DFT results

formula, symmetry, case, method, result
Ta3ZrC4, I4/mmm, "neutral Va_Zr, 32 atoms per supercell", DFT (PBEsol), "near-Fermi-level density of states (DOS, window half-width ≈ 0.4 eV) 0.252 states/eV per atom"
Y4SbBi3, P2/c, "Te_Bi (site 3 of 3), 16.7% Te doping", MS2, "near-Fermi-level density of states (DOS, window half-width ≈ 0.4 eV) 0.216 states/eV per atom"
Zr3Nb2MoN6, P-6m2, -, r2SCAN+SOC, "near-Fermi-level density of states (DOS, window half-width ≈ 0.4 eV) 0.430 states/eV per atom"
WGe2, I4/mmm, -, DFT-LDA, "near-Fermi-level density of states (DOS, window half-width ≈ 0.4 eV) 0.282 states/eV per atom"
CuRh5Sc2B2, P4/mbm, "Ni_Cu, 1/4 substitution", HSE12s, "near-Fermi-level density of states (DOS, window half-width ≈ 0.4 eV) 0.346 states/eV per atom"
In8AuLa2, P4/mmm, "Sr_La, 1/8 substitution", r2SCAN meta-GGA, "near-Fermi-level density of states (DOS, window half-width ≈ 0.4 eV) 0.421 states/eV per atom"
Ta6Ga5, P63/mmc, -, HSE06 hybrid DFT, "near-Fermi-level density of states (DOS, window half-width ≈ 0.4 eV) 0.314 states/eV per atom"
GaFeMn, I4mm, "Ni_Fe, 20% Ni doping", DFT (PBEsol), "near-Fermi-level density of states (DOS, window half-width ≈ 0.4 eV) 0.870 states/eV per atom; spin polarization near EF 16.99 %; net spin magnetization integrated over the cell 3.335 μ_B; max. atomic spin moment ms 1.066 μ_B"
Sc2FeSiSn, C2/m, "neutral Sn_Fe, 30 atoms per supercell", DFT (PBEsol), "near-Fermi-level density of states (DOS, window half-width ≈ 0.4 eV) 0.689 states/eV per atom"
Al4Cu2NiRh, Amm2, "neutral Va_Al (site 2 of 2), 32 atoms per supercell", DFT-LDA, "near-Fermi-level density of states (DOS, window half-width ≈ 0.4 eV) 0.332 states/eV per atom"
Mo2VO8, P-3m1, -, PBEsol+SOC, "near-Fermi-level density of states (DOS, window half-width ≈ 0.4 eV) 0.280 states/eV per atom; max. atomic spin moment ms 0.807 μ_B; largest magnitude of the atomic orbital moment μL 0.034 μ_B"
Co4Hf3Si4, Immm, "neutral Si_Co, 33 atoms per supercell", r2SCAN meta-GGA, "near-Fermi-level density of states (DOS, window half-width ≈ 0.4 eV) 0.494 states/eV per atom"
Nb2Ti5HfN8, I4/mmm, "neutral N_i, 32 atoms per supercell", optB86b-vdW, "near-Fermi-level density of states (DOS, window half-width ≈ 0.4 eV) 0.410 states/eV per atom"
IrLa4O7, C2/m, -, DFT (PBEsol), "near-Fermi-level density of states (DOS, window half-width ≈ 0.4 eV) 0.196 states/eV per atom"
Al2Cu3Au, C2/c, "Hg_Au, 1/8 substitution", r2SCAN+D3(BJ)-ATM, "near-Fermi-level density of states (DOS, window half-width ≈ 0.4 eV) 0.217 states/eV per atom"
SrZnSn, P63/mmc, -, vdW-DF2, "near-Fermi-level density of states (DOS, window half-width ≈ 0.4 eV) 0.247 states/eV per atom"
Ta5W6Mo, Immm, "neutral W vacancy (next to 2 Mo and 6 Ta), 24-atom cell", HSE03, "near-Fermi-level density of states (DOS, window half-width ≈ 0.4 eV) 0.670 states/eV per atom"
Ag6Pt5, Cm, "Al_Pt (next to 8 Ag and 4 Pt), 1/15 substitution", DFT (PBEsol), "near-Fermi-level density of states (DOS, window half-width ≈ 0.4 eV) 0.505 states/eV per atom"
Ta4CN, C2/m, -, SG4, "near-Fermi-level density of states (DOS, window half-width ≈ 0.4 eV) 0.366 states/eV per atom"
Ga2PdHf6, P-62m, -, TASK, "near-Fermi-level density of states (DOS, window half-width ≈ 0.4 eV) 0.686 states/eV per atom"
BiLa4AsSe2, P2/m, "neutral Bi_i, 32 atoms per supercell", DFT (PBEsol), "near-Fermi-level density of states (DOS, window half-width ≈ 0.4 eV) 0.487 states/eV per atom"
A15 V3Sb, Pm-3n, "Bi substituting for Sb, 1 in 8", r2SCAN+D3(BJ)+SOC, "near-Fermi-level density of states (DOS, window half-width ≈ 0.4 eV) 0.660 states/eV per atom"
Ta8BP3, P422, -, r2SCAN meta-GGA, "near-Fermi-level density of states (DOS, window half-width ≈ 0.4 eV) 0.492 states/eV per atom; formation energy referenced to the I4/mcm phases of Ta2B and Ta2P -24.24 meV per atom"
Mo5CrC6, Imm2, "P substituting for C (next to 1 Cr and 5 Mo), 1 in 12", HSE06 hybrid DFT, "near-Fermi-level density of states (DOS, window half-width ≈ 0.4 eV) 0.179 states/eV per atom"
YRh4Ga6, P-6m2, "Pd substituting for Rh (9-fold site), 1 in 12", HSE06 hybrid DFT, "near-Fermi-level density of states (DOS, window half-width ≈ 0.4 eV) 0.300 states/eV per atom"
1T-TaS2, P-3m1, "Pt substituting for Ta, 1 in 9", r2SCAN+rVV10, "near-Fermi-level density of states (DOS, window half-width ≈ 0.4 eV) 0.437 states/eV per atom"
Cu2MgCa2, P-3m1, -, v2-sregTM, "near-Fermi-level density of states (DOS, window half-width ≈ 0.4 eV) 0.679 states/eV per atom"
Au2Pd3Sr, P6/mmm, "neutral Sr_i, 36 atoms per supercell", HSE06 hybrid DFT, "near-Fermi-level density of states (DOS, window half-width ≈ 0.4 eV) 0.277 states/eV per atom"
W2Nb5Ta5, C2/m, "vanadium replacing Ta (next to 6 Nb, 6 Ta and 2 W), 1/15 substitution", DFT (PBEsol), "near-Fermi-level density of states (DOS, window half-width ≈ 0.4 eV) 1.117 states/eV per atom"
MoTaS4, R3m, "neutral Va_S (site 4 of 4), 24 atoms per supercell", rVV10, "near-Fermi-level density of states (DOS, window half-width ≈ 0.4 eV) 0.481 states/eV per atom"
AlGa3Ba2, Fmmm, "neutral Va_Ba (next to 2 Al and 10 Ga), 24 atoms per supercell", r2SCAN meta-GGA, "near-Fermi-level density of states (DOS, window half-width ≈ 0.4 eV) 0.614 states/eV per atom"
Sn2ZrSe3Te3, Cm, -, rVV10, "near-Fermi-level density of states (DOS, window half-width ≈ 0.4 eV) 0.341 states/eV per atom"